r2SCAN predicts that the H–vacancy complex (H_i–Vac_As) in zinc-blende GaAs [#216] (in its lowest form at each charge) has a lowest principal value of the elastic dipole tensor for q = +2, E_F = E_VBM (positive = expansive) of 4.7 eV, an intermediate principal value of the elastic dipole tensor (positive = expansive) for charge state +2, Fermi level at the VBM of 5.9 eV and a highest principal component of the elastic dipole tensor, P_max (charge state +2, Fermi level at the valence band maximum, positive for expansion of the host) of 5.9 eV.